Computed values

compound  space group  system  theory  result
O3-CrLiO2  -  -  r2SCAN+U+rVV10  mass density 4.37 g/cm3; energy above the convex hull of competing phases -141 meV/atom
Rh-Pd-Bi compound Rh2Pd3Bi4  P2_1/m, #11  -  r2SCAN+rVV10  total magnetic moment per atom 0.0 μB/atom
BaF8O2V2  P622, #177  start: r²SCAN  derived from DFT (r2SCAN)  r²SCAN bandgap before the G₀W₀ correction 3.92 eV
sodium scandium telluride (NaScTe2)  P6_3/mmc, #194  -  r2SCAN+rVV10  E_f -1.4 eV/atom
lithium manganese selenide (LiMn7Se8)  Fm-3m, #225  -  r²SCAN  mass density 5.40 g/cm3; energy above the convex hull of competing phases 30 meV/atom; E_coh 3.71 eV/atom; total density of states (TDOS) at EF 0.14 per eV per atom
vanadium telluride (VTe4)  P4/mcc, #124  -  r2SCAN+rVV10  E_f -0.2 eV/atom
nickel platinum sulfide (NiPtS2)  Pmna, #53  -  PET-MAD, harmonic, on a structure that the potential relaxed and DFT didn't  MLIP-predicted lowest ω_opt(Γ) (< 0 if imaginary) 51 cm^-1; maximum phonon frequency at Γ from a machine-learned interatomic potential (no NAC) 458 cm^-1; lowest cell-doubling zone-boundary phonon frequency (MLIP, imaginary modes shown as negative) 34 cm^-1; wavenumber of the largest imaginary mode from a machine-learned force field (written as negative, 0 if absent) 0 cm^-1; phonon ω_max (MLIP) 458 cm^-1; mean phonon frequency ⟨ω⟩ (MLIP) 250 cm^-1
ordered CuIn0.5Ga0.5S2  I-4, #82  -  r²SCAN  modulus of rigidity (G) 32 GPa; Young's modulus 85 GPa